DFT results

formula  functional  remark  result
Fm-3m Al(111) on P3121 Se(10-10)  r2SCAN+rVV10  this method failed a lab check: work of separation  work of separation 1.42 J/m²
Pt(001)–SnO$_{2}$(110) (rutile type) interface  r2SCAN+rVV10  this method failed a lab check: a work of adhesion's change between two substrates  work of separation 1.70 J/m²; work of adhesion (at most twice the metal's surface energy) 1.70 J/m²; contact angle 109 degrees
TaN(10$\bar{1}$1) [P$\bar{6}$2m] on top of body-centered cubic Mo(110)  r2SCAN+rVV10  -  work of separation 4.00 J/m²; shortest distance across 1.96 Å; contact potential -0.621 eV
rhombohedral GeTe(11$\bar{2}$0) on top of TiO$_{2}$(110) [P4$_{2}$/mnm]  r2SCAN+rVV10  -  work of separation 0.382 J/m²; shortest distance across 1.91 Å; interface dipole -0.254 eV